r²SCAN run on rhombohedral Sc8Ti9InB36 (01-15) surface [No. 166] finished: surface formation energy = 3.02 J/m²
r²SCAN run on monoclinic SrBiO3 [No. 14] finished: crystal density = 7.39 g/cm³, energy above the convex hull of competing phases = -3 meV atom⁻¹, cohesive energy per atom = 4.52 eV per atom
r2SCAN+U+rVV10 run on monoclinic Cu2VO3(AsO4) [No. 8], (021) surface (remark: may be polar) finished: surface formation energy = 0.75 J/m²
the study of a defect in DD-RSH-CAM (with r2SCAN's lattice and size correction) run on rhombohedral Y3InO6 [No. 148], Y self-interstitial (Y_i) finished: donor ionisation energy E_C − E_D calculated with DD-RSH-CAM = 1.41 eV, DD-RSH-CAM acceptor transition level of the defect relative to the valence band maximum = 5.87 eV, min(E_T − E_V, E_C − E_T) for the deepest defect level in DD-RSH-CAM = 2.31 eV
HSEsol run on tetragonal Mg8Hg8Zn15SnSe32 [No. 81] finished: formation energy = -0.82 eV per atom
r2SCAN+rVV10 run on TbTaO4 [P2/c], no spin finished: crystal density = 9.12 g/cm³
the study of adsorption in HSE06+D4 (starting from r2SCAN's structures) run on chalcopyrite ZnSnP2 (100) surface finished: HSE06-D4 adsorption energy of CO = -0.47 eV
r2SCAN+rVV10 run on CaNi4P3 [P4/mmm] finished: formation energy = -0.76 eV per atom
r2SCAN+rVV10 run on rhombohedral PtSe [No. 166] finished: average volume per atom = 19.6 Å^3/atom
HSE06 run on monoclinic BaGa2As2 [No. 14] finished: calculated bandgap = 1.74 eV
r2SCAN+D4 run on 1T-HfS2 [No. 164] finished: interlayer slip barrier per unit area = 1.65 meV Å⁻², energy barrier for interlayer sliding at the more resistant gap if two exist = 1.65 meV Å⁻²
HSE06 run on trigonal BiGeTe3 [No. 162] finished: isolated monolayer bandgap (HSE06) = 1.63 eV
revTPSS run on tetragonal Ca5Ni3 [No. 140] finished: net magnetic moment μ = 0.00 μB/atom
r2SCANh run on monoclinic Hf8Si(CN2)3N10 [No. 12], no spin finished: formation energy = -1.24 eV per atom
r²SCAN run on D022 Pd3In finished: calculated bandgap = 0.00 eV
r²SCAN run on hexagonal Lu3Tl (10-10) surface [No. 194] (remark: on (10−10)) finished: r²SCAN barrier height E_b for dissociative chemisorption of gaseous H2 = 0 eV
RPBE run on orthorhombic ZrTiB2 (001) surface [No. 38] finished: ΔE_N (RPBE) = -2.54 eV
r²SCAN run on NdCuS2 [P21/c] (remark: 4f levels left out) finished: calculated bandgap = 1.38 eV
PBEsol run on hexagonal Y3SiN2 (20-21) surface [No. 194] finished: surface formation energy = 1.24 J/m²
r²SCAN run on PdTl [P63/mmc] finished: average volume per atom = 21.7 Å^3/atom
r²SCAN run on hexagonal MnIr3 (11-20) surface [No. 194] finished: surface formation energy = 2.66 J/m²
the study of a defect (r2SCAN, against HSE06's band edges) run on tetragonal AgHg2AlS4 [No. 121], Cu substitutional on Hg (Cu_Hg) finished: defect formation energy for a midgap Fermi level, minimized over the allowed atomic chemical potentials = 0.40 eV
r²SCAN run on tetragonal CeIrSi3 [No. 107] finished: modulus of elasticity in shear = 71 GPa, E = 180 GPa
r²SCAN run on Y3Te4 [I4/mmm] finished: crystal elongation from the Wulff construction = 1.34, Wulff shape flatness = 1, area fraction of the dominant facet family in the Wulff shape = 71 %, weighted surface energy γ̄ (Wulff shape) = 0.403 J/m², formation energy of a 5-nanometer particle = -1.512 eV per atom, sphericity (Wulff construction) = 0.80